First-principles data

When a neutral S-on-Te antisite in Hf3Zr2S8Te2 [P-3m1] (45-atom cell) is calculated with optB88-vdW, the DOS near EF (about ±0.4 eV) is 0.217 states/eV per atom.